DFT results

TiHf5Ba6O18 [Amm2]; DFT-r2SCAN; ρ: 7.91 g/cm³; energy above the lowest-energy combination of other phases: 1 meV/atom; cohesive energy: 6.94 eV per atom
Pb12Au7Ba2 [P-3]; DFT-r2SCAN; ρ: 11.67 g/cm³; energy above the lowest-energy combination of other phases: 5 meV/atom; cohesive energy: 3.23 eV per atom; electronic density of states at the Fermi level N(E_F): 0.38 per eV per atom
In2Hf5B8 [P-6m2]; DFT-r2SCAN; ρ: 10.65 g/cm³; energy above the lowest-energy combination of other phases: 23 meV/atom; cohesive energy: 6.63 eV per atom; electronic density of states at the Fermi level N(E_F): 0.21 per eV per atom
Hf6BaN9 [P-1]; DFT-r2SCAN; ρ: 9.37 g/cm³; energy above the lowest-energy combination of other phases: 114 meV/atom; cohesive energy: 6.86 eV per atom
ZrHfC [F-43m]; DFT-r2SCAN; ρ: 9.19 g/cm³; energy above the lowest-energy combination of other phases: 12 meV/atom; cohesive energy: 7.31 eV per atom; electronic density of states at the Fermi level N(E_F): 0.30 per eV per atom
AlMnLaSrO6 [F-43m]; r2SCAN+rVV10; ρ: 6.21 g/cm³; energy above the lowest-energy combination of other phases: 0 meV/atom; cohesive energy: 6.25 eV per atom
Tc3Mo2WRbCsSb3Se3 [P21/m]; r2SCAN+rVV10; ρ: 6.78 g/cm³; energy above the lowest-energy combination of other phases: 70 meV/atom; cohesive energy: 4.65 eV per atom
BeCdSe2 [Pna21]; r2SCAN+rVV10; ρ: 5.27 g/cm³; energy above the lowest-energy combination of other phases: 20 meV/atom; cohesive energy: 3.46 eV per atom